compound	space group	case	method	remark	result
amorphous AlN	-	one Ne atom, at one cell's bottleneck, in a ring of 4 Al and 4 N atoms, centred 1.85 Å from the nearest atom of the undisturbed glass, closest contact Ne to Al 1.99 Å	PBE0-D3(BJ) on r2SCAN+rVV10 geometries	not checked against measurements; a learned potential made the glass; bonds of the glass change; counted from a lower form of the glass	migration barrier from the lowest-energy site to the highest saddle point on the most favorable path through the glass 2.78 eV
monoclinic InGaZnO<sub>4</sub>	P2/m, monoclinic	Sn<sub>In</sub>–V<sub>In</sub> complex, Ga and Zn ordered in rows, charge -1, spin 1/2, on the In site with 6 O at a mean 2.19 Å and the In site with 6 O at a mean 2.19 Å, about C1 symmetry, nucleus: In with 6 O at 2.14 to 2.22 Å, 5.07 Å from the atom with the most spin	hybrid DFT (HSE06)	the sign means little, as η is near 1	quadrupolar coupling constant C<sub>Q</sub> of ¹¹⁵In 157 MHz; nuclear quadrupole coupling asymmetry η 0.93
alpha-Ge	-	B<sub>Ge</sub>–F<sub>i</sub> complex, lowest-energy configuration for each charge state	DFT (r2SCAN)	the pair may not be bound	relaxation volume ΔV<sub>rel</sub> of the -2 charge state, Fermi energy at the valence band edge -13.6 Å^3; V<sub>rel</sub> (q = -2, E<sub>F</sub> = CBM) -28.5 Å^3; minimum dE_f/dε over defect orientations for biaxial tensile strain in the (001) plane, q = -2, E<sub>F</sub> at the VBM 71 meV/%; upper bound over defect orientations of the formation energy change per unit tensile biaxial strain in the (001) plane, charge -2, Fermi level at VBM 84 meV/%; strain derivative of the defect formation energy for uniaxial stress along [110] (tensile strain positive), charge state -2, E<sub>F</sub> at the VBM, minimum over defect orientations 32 meV/%; maximum strain derivative of the defect formation energy over orientations, uniaxial tension along [110], charge state -2, Fermi level at the VBM 41 meV/%
gas-phase formation of Sc(SiH<sub>3</sub>)Br<sub>2</sub> and HBr from ScBr<sub>3</sub> and SiH<sub>4</sub> by silylation	-	-	ωB97X-D3(BJ)	-	newly formed Sc–Si bond distance in product 1 2.67 angstrom; Mayer bond order between the newly bonded Sc and Si atoms in the first product 0.94; Hirshfeld charge of Sc in the first product 0.58 e; new H–Br bond length in the second product 1.42 angstrom; H-Br Mayer BO (bond formed, product 2) 0.99
gas-phase dissociative electron attachment e⁻ + AuMe(PMe3) → Au(PMe3)⁻ (as loosely held pieces) + CH3	-	-	B2GP-PLYP-D3(BJ)//ωB97X-D3(BJ)	not checked against measurements	E<sub>th</sub> (thermochemical, 0 K) 2.10 eV
amorphous In-Ga-Zn oxide (In:Ga:Zn = 2:2:1)	-	Ga atom (bonded to 4 O; 3.45 Å from the defect) at interstitial H (charge -1; as H on metal; nearest metals Zn at 1.6 Å, In at 2.0 Å, In at 3.3 Å, Ga at 3.4 Å and In at 3.6 Å)	DFT (r2SCAN)	not checked against measurements; a learned potential made the glass; usually not the lowest form at this charge; includes a lasting rearrangement of the glass; without the cell's charged background, about 0.2 eV higher per unit of positive charge; with the core hole its sign may differ	initial-state chemical shift of the Ga 1s binding energy from its mean in the defect-free film 0.02 eV; initial-state Ga 1s core-level binding energy shift relative to the same atom in the defect-free structure -0.06 eV
NH<sub>2</sub>- and NH-covered beta-phase Si<sub>3</sub>N<sub>4</sub>(0001) (6.0 and 6.0 per nm², respectively)	-	N atom (in Cl3H3MoN2; bonded to 2 H and N; accepting an H bond from N, donating an H bond to Cl) of the adsorbed product of the step N-MoCl4* + N2H4 → N-MoCl3(NHNH2)* + HCl (earlier: MoCl5 binds at N-H and loses Cl as HCl), areal coverage of 0.67 per square nanometer	HSE06 ΔSCF on r2SCAN+rVV10 geometries	its lab check passed, but had no case like this; the product may have lower forms	N 1s core ionization energy (relative to the vacuum level of the surface with no adsorbate, calibrated using one experimental peak) 403.32 eV; N 1s BE shift from the substrate signal 2.89 eV
wurtzite AlN with La on 8.33% of the cation sites, with the dopants confined to every second basal plane	-	stress-free, Al44La4N48 cell	DFT (LDA)	-	piezoelectrically stiffened longitudinal sound velocity along the c axis 9.83 km/s
wurtzite Al0.75Sc0.25N with Y on 16.7% of the cation sites	-	(0001) film at -2% biaxial strain, one quasi-random Al28Sc12Y8N48 cell, uniform polarization reversal through the layered hexagonal structure	DFT (r2SCAN)	not checked against measurements	polarisation switching barrier 367.5 meV per formula unit; total energy change on polarization reversal with the dopant configuration frozen -3.2 meV per formula unit
aqueous Si–N bond cleavage in Si(NH<sub>2</sub>)<sub>3</sub>-NHSiH<sub>3</sub> (Si3N4 cluster model) by H2O with the assistance of NH<sub>3</sub>	-	3 extra explicit H2O, [etchant] = 1 M, associative pathway	ωB97M-V/SMD//B3LYP-D4	this method missed its lab check; ωB97M-V's Si-N barriers are far below those from measured etch rates	maximum Gibbs energy rise from the reactants or any minimum to a later transition state at 25 °C 69.9 kJ mol⁻¹; log10 of the Eyring rate constant per bond (s⁻¹) at 25 °C and 1 M etchant 0.5; log10 of the bimolecular Eyring rate constant per bond (L mol⁻¹ s⁻¹, 25 °C, dilute limit) 0.5
one rhodium atom on a free-standing, defect-free graphene sheet	-	-	r2SCAN+rVV10	not checked against measurements; assumes that the spin changes freely	penetration barrier through the sheet from the landing site 8.46 eV
clean Co(0001) surface	-	reaction MoO2Cl2 → MoO2Cl* + Cl* at a full inhibitor layer of acetylacetone (enol) (bound by Hacac → C5H7O2* + ½ H2; 2.7 per nm²), 1.47 nm² surface unit cell	optB88-vdW//r2SCAN+rVV10	not checked against measurements	reaction energy to the adsorbed products, relative to the separated reactants -0.61 eV
cleavage of the Si–O bond by HF in water for the Si(OH)F<sub>2</sub>-OSi(OH)<sub>3</sub> cluster model of SiO<sub>2</sub>	-	3 extra explicit H2O, [etchant] = 1 M, associative pathway	ωB97M-V/SMD//B3LYP-D4	this method missed its lab check	electronic energy of the post-reaction complex with respect to the separated reactants -56.2 kJ mol⁻¹
bare monoclinic HfO2(-111)	-	ordered monolayer of the alcohol C4H10O (R-OH → RO* + H*, R = butyl, H* on a surface anion)	rev-vdW-DF2	not checked against measurements; a small difference, which magnifies errors; at one density or more, protons moved, so the layer isn't quite the equation's product	ΔE<sub>rxn</sub> per additional molecule for a coverage change from 2.29 to 4.58 nm⁻² (exothermic if negative) -1.5 eV
polar orthorhombic (Pca21) Hf0.5Zr0.5O2 with Al on 6.25% of the cation sites, Si on 3.12% of the cation sites and compensating vacancies on 1.56% of the O sites	-	stress-free, one quasi-random Zr15Hf14Al2SiO63 cell, single domain, axis 1 the long one and 3 along the polarization as counted from fluorite	hybrid DFT (HSE06)	not checked against measurements; the polar phase is strongly distorted	elastic modulus C11 257 GPa; elastic modulus C22 391 GPa; elastic modulus C33 391 GPa; elastic modulus C23 133 GPa; elastic modulus C13 69 GPa; elastic modulus C12 106 GPa
reaction Co(CH2CHCH2)(CO)3* → Co(CH2CHCH2)(CO)2* + CO* on Co/Si-terminated CoSi(100) precovered with 3.8 CO per nm²	-	1.56 nm² surface supercell	optB88-vdW//rev-vdW-DF2	this method puts whole depositions too far uphill; an adsorbed state may be short-lived	reaction energy E<sub>rxn</sub>, non-interacting separate adsorbates -1.79 eV
organosilicate glass (SiCOH) with two methyl groups to three Si (modelled as Si27C18O45H54)	-	reaction Si-O + H2S → Si-SH + H-O of one molecule with one Si-O bond, at one 1.64 Å bond picked for a low product, with the attacked Si bonded to 3 O and 1 C, and the leaving O to 2 Si at an angle of 134° to the bond	rev-vdW-DF2 on r2SCAN+rVV10 geometries	barely checked against measurements; the glass is a bond-switching model; probably about 0.2 eV too low, to judge by coupled cluster on molecules; includes a lasting rearrangement of the glass	relative TS energy ΔE<sub>TS</sub> (w.r.t. the gas-phase reactant and guest-free glass) 1.81 eV
bare Ru(0001)	-	reaction HfCp(NMe2)3 → Hf(C5H5)(NMe2)2* + NMe2* (HfCp(NMe2)3 = (cyclopentadienyl)tris(dimethylamido)hafnium) at a full inhibitor layer of trimethylamine (bound by NMe3 → C3H8N* + ½ H2; 3.2 per nm²), less one molecule per cell,, 1.57 nm² cell, gas at 10 Pa	transition-state theory on optB88-vdW//r2SCAN+rVV10	not checked against measurements; an unconfirmed saddle; the inhibitors move aside, over an unknown barrier; the product can fall back, so it assumes a further step that takes 1 s; with estimated vibrations	log10 of the net turnover frequency in s⁻¹ at 150 °C, neglecting competing reactions -33.1; log10 of the net turnover frequency in s⁻¹ at 250 °C, neglecting competing reactions -30.7; log10 of the net turnover frequency in s⁻¹ at 350 °C, neglecting competing reactions -29.0
isolated neutral Ge–Ru atom pair	-	pair potential normalized to the Coulomb repulsion of the bare nuclei, lowest electronic state obtained	scalar-relativistic r2SCAN	not checked against measurements	φ(r = 0.3 Å) 0.131; φ(r = 0.35 Å) 0.102; φ(r = 0.4 Å) 0.0810; φ(r = 0.45 Å) 0.0658; φ(r = 0.5 Å) 0.0529; φ(r = 0.6 Å) 0.0333
monoclinic ZrO<sub>2</sub>	-	V<sub>O</sub>–V<sub>O</sub> complex, q = -1, S = 1/2, 4-fold and 4-fold coordinated O sites with mean Zr–O distances of 2.21 and 2.21 Å, approximate C<sub>i</sub> symmetry	PBEsol on HSE06 geometries	-	spin population summed over all O atoms 0.24 electrons; spin population summed over all Zr atoms 0.76 electrons
tetragonal (P42/nmc) HfO2 with La on 6.25% of the cation sites and Ta on 6.25% of the cation sites	-	stress-free, one quasi-random Hf28La2Ta2O64 cell	DFT (LDA)	not checked against measurements; the tetragonal cell is distorted, and is tetragonal only on average	average ion-clamped dielectric constant ε<sub>∞</sub> 5.23
Cd-doped m-Hf<sub>0.5</sub>Zr<sub>0.5</sub>O<sub>2</sub> (P21/c), 9.38 cat% Cd, with 4.69% compensating O vacancies	-	stress-free, Zr<sub>15</sub>Hf<sub>14</sub>Cd<sub>3</sub>O<sub>61</sub> SQS supercell, one configuration	DFT (r2SCAN)	not checked against measurements	shortest axis of the pseudocubic unit cell 5.165 angstrom; second-longest pseudocubic lattice parameter 5.180 angstrom; longest pseudocubic lattice constant 5.322 angstrom
amorphous HfO<sub>2</sub> on an amorphous SiO<sub>2</sub> substrate	-	O vacancy (charge +2; 0.3 Å into the amorphous HfO2 from the interface; nearest its centre are O at 1.5 Å, Hf at 2.0 Å and Si at 2.1 Å) in a stack	PBEsol on HSE06 geometries	atoms' shifts narrowly missed their lab check; one small model of the interface; includes a wider rearrangement of the stack; atoms move off their sites	defect-induced initial-state O 1s core-level shift for one atom 2.9 Å from the defect center 0.57 eV; defect-induced initial-state O 1s core-level shift for one atom 3.0 Å from the defect center 0.37 eV; defect-induced ΔE<sub>B</sub>(O 1s) (initial state, one atom 3.2 Å from the defect center, lower of 2 distinct values there) 0.37 eV; initial-state O 1s BE shift due to the defect for the atom with the higher of 2 distinct values 3.2 Å from its center 0.47 eV; defect-induced initial-state Si 2p core-level shift for one atom 3.2 Å from the defect center 1.89 eV; defect-induced initial-state Hf 4f core-level shift for one atom 3.4 Å from the defect center 0.29 eV
an adlayer of CH on Mo(111)	-	1.2 nm² cell	optB88-vdW//rev-vdW-DF2	the surface itself rearranges; at best metastable in rev-vdW-DF2; lies above a mixture of thinner and denser layers in rev-vdW-DF2	E<sub>f</sub> per adsorbate at 9.2 nm⁻² (average, referenced to CH<sub>4</sub>(g) and H<sub>2</sub>(g)) 0.83 eV